formula, case, functional, calculated energy gap [eV], measured
B1 rubidium fluoride, ε_biax = -3% in the (110) plane, HSE06@PBE, 7.62, "unstrained RbF (NaCl structure, Fm-3m): band gap 10.3 eV"